DFT results

Ru (P63/mmc), ordered alloy with Pb on 1 of 16 Ru sites, neutral Ru15Pb cell of symmetry P-6m2 / DFT (r2SCAN) (remark: good to about 1 Å³) / solute-induced change in volume ΔV per atom of lead, referenced to the pure matrix: 8.7 Å3